DFT results

Compound, Symmetry, Case, Method, Result
ScHfZr6, Amm2, "neutral Sc vacancy, 32-atom cell", HSE, density of states within about 0.4 eV of the Fermi level 0.673 states/eV per atom
Sc₃Cu₂Ga₉, C2/m, "zirconium replacing scandium (next to 2 Cu and 10 Ga), 1 in 6", HSE, density of states within about 0.4 eV of the Fermi level 0.267 states/eV per atom
PoS₂, Fm3̄m, -, r²SCAN, density of states within about 0.4 eV of the Fermi level 0.229 states/eV per atom
L12 NbRu3, Pm-3m, "Ge substituting for Nb, 25% Ge", HSE, density of states within about 0.4 eV of the Fermi level 0.789 states/eV per atom
CrMn₃Te₈, R3̄m, -, SOGGA, density of states within about 0.4 eV of the Fermi level 0.493 states/eV per atom; spin polarisation near the Fermi level 24.68 %; largest spin moment on one atom 3.239 μB
SnGeIn₄Te₈, C2/m, -, r²SCAN, density of states within about 0.4 eV of the Fermi level 0.245 states/eV per atom
Ti₅Sn₂, C2/m, "neutral titanium vacancy defect (site 3 of 3), 28-atom cell", HSEsol, density of states within about 0.4 eV of the Fermi level 0.671 states/eV per atom
YZr₃N₄, Pm3̄m, "neutral interstitial carbon atom, 32-atom cell", r²SCAN, density of states within about 0.4 eV of the Fermi level 0.246 states/eV per atom
NbCuSe₂, P6₃mc, "neutral interstitial hydrogen atom, 32-atom cell", rVV10, density of states within about 0.4 eV of the Fermi level 0.264 states/eV per atom
Ba₂CaPt₇B₂, C2/m, "neutral calcium antisite on the platinum site (13-fold site), 36-atom cell", r2SCAN+SOC, density of states within about 0.4 eV of the Fermi level 0.290 states/eV per atom
Y₂NiAl, P4/mmm, -, GGA-PBEsol, density of states within about 0.4 eV of the Fermi level 0.635 states/eV per atom
HfPtSi, P2₁/m, "neutral platinum self-interstitial, 36-atom cell", HISS, density of states within about 0.4 eV of the Fermi level 0.220 states/eV per atom
Hf2CrN3, P-3m1, -, SCAN+rVV10, density of states within about 0.4 eV of the Fermi level 0.259 states/eV per atom; spin polarisation near the Fermi level -30.72 %; largest spin moment on one atom 2.344 μB
dihafnium sulfide (Hf₂S), P3̄m1, "zirconium replacing hafnium, 1 in 18", r2SCAN+SOC, density of states within about 0.4 eV of the Fermi level 0.282 states/eV per atom
ordered Sn₀.₃Ge₀.₆Si₀.₁, Cm, "antimony replacing germanium (site 2 of 6), 1 in 18", HSE, density of states within about 0.4 eV of the Fermi level 0.162 states/eV per atom
VPt₁₂Au₃, P4/mmm, -, GGA-PBEsol, density of states within about 0.4 eV of the Fermi level 1.090 states/eV per atom
Nb₃AgHg, Fmm2, -, HISS, density of states within about 0.4 eV of the Fermi level 0.397 states/eV per atom; energy of mixing from Nb3Ag2 and Nb3Hg2 in the I4/mmm structure -30.12 meV/atom
chrome carbide (Cr₃C₂), Cmcm, "manganese replacing chromium (site 1 of 2), 1 in 18", BEEF-vdW, density of states within about 0.4 eV of the Fermi level 0.811 states/eV per atom
PtPd₂Au, C2/m, -, r2SCAN+SOC, density of states within about 0.4 eV of the Fermi level 1.149 states/eV per atom
PdAgZn₂, Fm3̄m, "platinum replacing palladium, 1 in 8", GGA-PBEsol, density of states within about 0.4 eV of the Fermi level 0.308 states/eV per atom
CaIrSn, P31m, "indium replacing tin, 1 in 9", HSE, density of states within about 0.4 eV of the Fermi level 0.365 states/eV per atom
Sc₃RuCoGa₄, P6̄, -, r²SCAN, density of states within about 0.4 eV of the Fermi level 0.527 states/eV per atom
Pd₅InGe, P4/mmm, "lithium replacing palladium (12-fold site), 1 in 20", r2SCAN-L, density of states within about 0.4 eV of the Fermi level 0.288 states/eV per atom
Zr4NbCN4, Cm, "neutral N interstitial, 30-atom cell", HSE, density of states within about 0.4 eV of the Fermi level 0.257 states/eV per atom